Computed values

## MgO2Sn in P4mm
HSE06@PBE results
theoretical energy band gap: 2.24 eV